Computed values

PBEsol run on C54 TiSi2 (space group Fddd), Au on Ti's site next to a vacancy of Ti, in the lowest form on its migration path (remark: a rival form or path lies close; not checked against measurements) finished: lowest principal value of the elastic dipole (positive if it expands the crystal) = -5.7 eV, middle principal value of the elastic dipole (positive if it expands the crystal) = -0.4 eV, highest principal value of the elastic dipole (positive if it expands the crystal) = 3.6 eV
r2SCAN+rVV10 run on (benzene)(1,3-cyclohexadiene)ruthenium adsorbed on Si(100)-(2×1), with one H on each dimer atom, 0.85 intact molecules per nm² (remark: not checked against measurements) finished: adsorption energy (negative if bound) = -0.58 eV
rev-vdW-DF2 run on N2H4 adsorbed on Ir(111) finished: shortest bond from adsorbate N to surface Ir = 2.14 Å, N-H bond length within the adsorbate = 1.03 Å, N-N bond length within the adsorbate = 1.49 Å
ωB97X-D3(BJ) run on gaseous MoI2⁻, sextet, anion of: molybdenum diiodide finished: zero-point energy = 0.028 eV